Crystal & Symmetry & System & Theory & Remark & E − E(P-6m2 order, 30% unlike pairs) [meV/atom] \\
\hline
trigonal NbSSe & P-3m1, #164 & P-3m1 order with 15% unlike pairs & DFT-PBE & doubtful: it includes the strain energy of another functional's geometry & 1.974 \\
hexagonal Ga2TeSe & P-6m2, #187 & P-6m2 order with 35% unlike pairs & PBE+D4 & doubtful: it includes the strain energy of another functional's geometry & 0.492 \\